Calculated properties

crystal, symmetry, method, shear modulus (Hill average) [GPa], Young's modulus (Hill average) [GPa], elastic constant C11 [GPa], elastic constant C12 [GPa], elastic constant C13 [GPa], elastic constant C33 [GPa]
MgCdS2 (magnesium cadmium sulfide), P3m1, PET-OMAD-S (machine-learned potential), 16.27, 44.60, 80.14, 49.67, 42.47, 86.64